{"compound": "Ga4Se3S", "system": "sheet, -1% biaxial strain in its plane", "method": "HSEsol", "electron affinity [eV]": 3.40}
{"compound": "InAsSTe₂", "system": "2D sheet", "method": "PW91", "remark": "doubtful", "electron affinity [eV]": 5.64}